Calculations on the Σ17(334)[1-10] STGB in fcc Ag with GGA-PBEsol (remark: the same calculation in r2SCAN missed its lab check; a lower structure may exist; may depend on the cell's size) yield a γGB of 0.407 J/m².

Calculations on dissociative electron ionisation of an isolated CrO2F molecule giving neutral CrOF, O⁺ and 2 outgoing electrons with ωB97M-V//ωB97X-D3(BJ) (remark: not checked against measurements; the double hybrid and the other functionals disagree) yield a thermochemical threshold at 0 K of 18.03 eV.

Calculations on layered hexagonal phase of AlN containing magnesium at 8.33% and hafnium at 8.33% of the cation sites, constrained to stay flat (relaxed lattice parameters and positions (zero stress), one Al40Mg4Hf4N48 SQS, no configurational averaging) with r²SCAN (remark: the same calculation in HSE06 missed its lab check) yield a calculated band gap (counting any defect levels) of 2.66 eV.

With r2SCAN+rVV10, we obtain for rutile-type TiO2 ((101) film strained 50% of the way to the lattice of RhO2, space group P21/c, the ideal rutile cell's axes) (remark: not checked against measurements) a lattice parameter a of 4.593 Å, a unit-cell edge length b of 4.528 Å, a lattice parameter c of 2.956 Å, a V/f.u. of 30.74 Å^3 and a max. cell-angle deviation from 90° of 0.5 degrees.

Calculations on gaseous Ta(NtBu)Cl3 (name: (tert-butylimido)trichlorotantalum) with binary-encounter-Bethe (BEB) theory on Hartree-Fock orbitals with an ωB97M-V threshold (remark: not checked against measurements; Hartree-Fock's electronic state may differ from DFT's) yield a kiz (Maxwellian, Te = 2 eV) of 4.3e-16 m³/s, a kiz (Maxwellian, Te = 3 eV) of 3.9e-15 m³/s, a kiz (Maxwellian, Te = 5 eV) of 2.9e-14 m³/s and a kiz (Maxwellian, Te = 10 eV) of 1.6e-13 m³/s.

With harmonic transition-state theory on r2SCAN+rVV10//rev-vdW-DF2, we obtain for MoO2(NH)Cl* decomposition to MoO2NCl* + H* over Mo/N-terminated β-Mo2N(001) (remark: the same calculation in rev-vdW-DF2 missed its lab check on barriers; the program warned about an electronic state) a log10 of the forward rate constant in s⁻¹ at 200 °C of -0.5, a log10 of the forward rate constant in s⁻¹ at 300 °C of 1.9 and a log10 of the forward rate constant in s⁻¹ at 400 °C of 3.6.

With ωB97X-D3(BJ), we obtain for the homogeneous gas reaction in which BF3 and BCl3 swap ligands to yield BClF2 and BCl2F a distance between the newly bonded B and Cl atoms in the first product of 1.74 Å, a Mayer bond index for the B-Cl bond formed in the first product of 1.30, a Hirshfeld partial charge on the B atom of the first product of 0.34 e, a r_B–F (new bond in product 2) of 1.32 Å, a Mayer bond order of the second product's new boron–fluorine bond of 1.27 and a Hirshfeld partial charge q(B) in the second product of 0.25 e.

Calculations on the surface reaction CH3NHCH2_ads → CH3NHCH_ads + H_ads on single-crystal W(110) with rev-vdW-DF2 (remark: this method missed its lab check) yield an ETS − EIS, with the adsorbed reactant as initial state of 0.51 eV.

With HISS, we obtain for an antimony–nitrogen defect pair (Sb_Si–N_i) in Si (total magnetic moment 0 μB for q = +2 and 1 μB for q = +1) a mass-weighted displacement ΔQ between charge states +2 and +1 of 1.71 amu^½ Å and a maximum atomic displacement between charge states +2 and +1 of 0.29 Å.

Calculations on Ti at the coincidence interface of Rh(111) with Ti-terminated TiN(111) (one solute atom per 1.00 nm², matched at 16:13 surface cells, rotated by 13.9°, TiN strained by -0.4% and -0.4%) with RPBE (remark: the same calculation in r2SCAN missed its lab check; an idealized interface, with no sites tried inside the TiN; the conductor would break within itself first) yield a Δ(2γ_int) per solute atom in the Rice-Wang model, solute on the TiN fracture surface (negative = embrittling) of 2.96 eV.

With RPBE ΔSCF on r2SCAN+rVV10 geometries, we obtain for a surface Ti atom (bonded to 8 Si, and to Cl of the adsorbate; level with the adsorbate-free surface's top heavy atom; one of 3 alike) beside intact adsorbed Si2Cl6 on bare C54-TiSi2(001) (coverage 0.64 per nm²) (remark: its lab check passed, but had no case like this; the thin slab distorts; the surface is metastable, as it has a lower form; partly dissociated, with a bond stretched by over 18%; its calibration, in a metal, may not carry over; at best metastable, as a reacted form is lower; a bond of the surface opens) a Ti 2p3/2 binding energy (referenced to the Fermi level, calibrated to one measured line) of 453.93 eV.

Calculations on the reaction [C4H12NSi]* + Ru(acac)2(CO)2 → [C4H12NSi]Ru(acac)2(CO)* + CO (Ru(acac)2(CO)2 = bis(acetylacetonato)dicarbonylruthenium) at a full inhibitor layer of bis(dimethylamino)dimethylsilane (bound by SiMe2(NMe2)2 + H* → SiC4H12N* + C2H7N; 0.7 per nm²) on methylated amorphous SiO2 with 2.8 Si-CH3/nm² and 1.4 OH/nm² (model of SiOCH) (1.45 nm² periodic slab, gas held at 10 Pa) with transition-state theory on ωB97M-V//r2SCAN+rVV10 (remark: not checked against measurements; one patch of a glass that a learned potential made; the slab may have a lower form; with estimated vibrations) yield a log10 of the rate constant from the adsorbed state in s⁻¹ at 250 °C of -6.4.

With RPBE//rev-vdW-DF2, we obtain for the reaction Rh(acac)(CO)2* + O* → Rh(CO)2* + CH3C(O)2CHC(CH3)O* on Rh(111) (acac: acetylacetonate) (remark: the saddle is only one stage's, and another may be higher; DFT didn't follow the whole path) an activation energy relative to the separately adsorbed reactants of 1.61 eV.

Calculations on the Ru-O pair (Ru on Cu's site and interstitial O) in Cu (Fm-3m) (108-site supercell, 4.08 Å apart, sharing 1 host neighbour, O beside 6 Cu) with r²SCAN yield a minimum O-Cu distance of 1.95 Å.

With r²SCAN, we obtain for F on O's site in HfZrO4 (Pc) (an ordered alloy, in its lowest form at each charge) (remark: not checked against measurements) a ΔV_rel (q = +1, EF = EV) of 0.5 Å^3, a relaxation volume for q = +1, EF at the CBM of 2.6 Å^3, a ∂E^f/∂ε_biax, (001) plane, tensile ε > 0, q = +1, EF = VBM of -10 meV/% and a dE_f/dε (uniaxial stress ∥ [100], tensile ε > 0, q = +1, EF = E_VBM) of -23 meV/%.

With rev-vdW-DF2 on r2SCAN+rVV10 geometries, we obtain for one Ti atom on free-standing monolayer InSe with one Se vacancy in the upper face (remark: the same calculation in r2SCAN+rVV10 missed its lab check) an energy at the top of the pass-through barrier, relative to the atom far from the sheet of -3.05 eV and a ΔETS for passing through the sheet (ref. adatom on pristine sheet) of -0.96 eV.

Calculations on the gas-phase dissociative ionization e⁻ + Rh(iPr-amd)(CO)2 → Rh(iPr-amd)(CO) + CO⁺ + 2 e⁻ (iPr-amd: N,N'-diisopropylacetamidinato) with r2SCAN-D4//ωB97X-D3(BJ) (remark: not checked against measurements) yield a thermochemical threshold at 0 K of 16.35 eV.

With r²SCAN, we obtain for fluorine incorporated on the carbon sublattice (F_C) in 4H-SiC (C(h) site, total magnetization 1 μ_B (q = 0) and 0 μ_B (q = -1), metastable structure at q = 0) (remark: such values missed their lab check) a Franck–Condon shift dFC in charge state 0, from the geometry of charge state -1 of 0.49 eV, a Huang–Rhys factor in charge state 0, starting from the geometry of charge state -1 of 8.7, a ħΩ (charge 0, 0/-1 configuration coordinate) of 51 meV, a Franck–Condon shift dFC in charge state -1, from the geometry of charge state 0 of 0.36 eV, a Huang–Rhys factor in charge state -1, starting from the geometry of charge state 0 of 5.9 and a ħΩ (charge -1, 0/-1 configuration coordinate) of 52 meV.

Calculations on one CH4 molecule in organosilicate glass (SiCOH) with CH2 as a quarter of its bridges (modelled as Si32C16O48H32) (at one cell's bottleneck, in a ring of 10 Si, 3 C and 7 O atoms, centred 1.65 Å from the nearest atom of the undisturbed glass, closest contact H to H 1.86 Å) with r2SCAN+rVV10 (remark: not checked against measurements; the glass is a bond-switching model) yield a permeation energy barrier ΔE_perm (top of the easiest pathway through the glass, with the free gas as zero) of 1.30 eV, an Ea for diffusion (highest transition state on the easiest route through the glass vs. the most stable site) of 1.65 eV and a ΔZPE (permeation barrier) of 0.12 eV.

With scalar-relativistic CCSD(T), we obtain for a free pair of neutral scandium and zinc atoms (for the lowest-energy unrestricted determinant found) (remark: unlike r2SCAN's) a net number of unpaired electrons at 0.45 Å of 1, a net number of unpaired electrons at 1.3 Å of 1, a net number of unpaired electrons at 1.4 Å of 1, a net number of unpaired electrons at 2.4 Å of 1 and a net number of unpaired electrons at 2.6 Å of 1.

With scalar-relativistic r2SCAN, we obtain for an isolated pair of neutral Cu and Mo atoms (lowest electronic state found, relative to the separate atoms) (remark: not checked against measurements) an E_int at R = 0.3 Å of 7823.1 eV, an E_int at R = 0.35 Å of 5257.5 eV, an E_int at R = 0.4 Å of 3648.7 eV, an E_int at R = 0.45 Å of 2598.3 eV, an E_int at R = 0.5 Å of 1906.7 eV and an E_int at R = 0.6 Å of 1032.4 eV.

With r²SCAN, we obtain for an O atom (bonded to 1 In and 2 Ga; 2.91 Å from the defect) at interstitial H (charge -1; as H on metal; nearest metals Ga at 1.6 Å, Zn at 1.7 Å, In at 3.3 Å, Ga at 3.4 Å and In at 3.4 Å) in amorphous InGaZnO4 of low density (5.24 g/cm³) (remark: not checked against measurements; a learned potential made the glass; usually not the lowest form at this charge; without the cell's charged background, about 0.2 eV higher per unit of positive charge; with the core hole its sign may differ) an O 1s binding energy shift without final-state effects, relative to the O average in the defect-free film of 0.39 eV and an initial-state ΔBE(O 1s) vs. the same atom without the defect of -0.01 eV.

With ωB97M-V without VV10//ωB97X-D3(BJ), we obtain for gaseous YMe2(OH) (name: hydroxodimethylyttrium) (remark: not checked against measurements) an electronic contribution to the mean static polarizability of 10.8 Å^3.

With r2SCAN+rVV10, we obtain for the etch step *ReCl2 + *Cl → ReCl3(g) (the Re is an adatom, and takes Cl from the terrace) on Re(0001) with a terrace Cl coverage of 5.7 nm⁻² (surface unit cell of 1.05 nm²) (remark: not checked against measurements) a reaction energy with the products still adsorbed of 0.64 eV and a reaction energy to the adsorbed product in its lowest form found of 0.58 eV.

Calculations on an N vacancy in the interfacial region of pseudomorphic Al0.25Ga0.75N on GaN(0001) (GaN (0001) Ga-face against Al0.25Ga0.75N, interface 1, 1.0 Å into Al0.25Ga0.75N, site bonded to 4 Ga) with HISS (remark: one site in one model; a metastable level in HSE06; the same calculation in HSE06 missed its lab check) yield a (+3/+2) charge transition level above the VBM of GaN of 0.94 eV and a (+2/+1) charge transition level above the VBM of GaN of 0.87 eV.

With r2SCAN+rVV10, we obtain for a free-standing (010) film of 4 cation layers cut from antipolar orthorhombic (Pbca) HfO2 (indexed on a 10.0 × 5.2 × 5.0 Å cell, bare) (remark: not checked against measurements; it may have no barrier to the lower form; only metastable) an absolute in-plane polar displacement of the cations with respect to the anions at mid-film of 0.152 Å and an abs. OOP polar displacement, cations vs. anions, film center of 0.000 Å.

Calculations on the reaction Al(Cp)* → Al* + (Cp)* on Al/Ni-terminated NiAl(110) with RPBE//rev-vdW-DF2 (remark: this method puts whole depositions too far uphill) yield an energy change of the surface reaction, each species adsorbed on its own of 1.91 eV.

With HSE06 (relaxed in HSE06), we obtain for a-In-Zn-O (In:Zn = 5:1) containing an F_i defect (EF − E_CBM = 0, Δμ = 0 with respect to ½F2) (remark: a learned potential made the glass; not checked against measurements) a formation energy standard deviation among defect sites, charge -1 of 0.27 eV.

Calculations on the gas-phase reaction CH3C(CH3)C(CH3)CH3 → dmbd + H2 (dmbd: 2,3-dimethylbutadiene) with optB88-vdW//PBE0-D3(BJ) (remark: not checked against measurements) yield an enthalpy change for the reaction at 298 K of 97.9 kJ mol⁻¹.

With HISS, we obtain for interstitial oxygen in amorphous indium gallium zinc oxide (In:Ga:Zn = 3:1:2) (site whose relaxed geometry at charge 0 is a peroxide anion, neighbors In at 2.15 and 2.17 Å for one O, Zn at 2.00 Å and In at 2.26 Å for its partner, EF at the bottom of the conduction band, ½O2 as reference) (remark: a learned potential made the glass; not checked against measurements, and a related check on crystals missed; one site in one model) a charged-state formation energy (q = 0) of 1.19 eV and a charged-state formation energy (q = -2) of -1.59 eV.

Calculations on gaseous AgMe (name: methylsilver) with ωB97M-V without VV10//ωB97X-D3(BJ) yield a permanent dipole moment (PDM) of 2.61 D.

With LAK ΔSCF on r2SCAN geometries, we obtain for an O atom (bonded to 3 Hf at 2.04 to 2.15 Å; 3.1 Å from the defect's centre; 4.4 Å into the monoclinic HfO2(010) from the electrode's outer plane) at an O vacancy (4.3 Å into the monoclinic HfO2(010) from the electrode's outer plane) in a stack of TiN(001)–monoclinic HfO2(010)–TiN(001) sandwich structure (remark: atoms' shifts narrowly missed their lab check; one small model of the interface; the stack has a lower, rebuilt form; includes a wider rearrangement of the stack; the shift's zero is unsure by a few tenths of an eV) an O 1s CLS vs. the average BE 3–5.5 Å from the metal in defect-free m-HfO2(010) of 0.53 eV.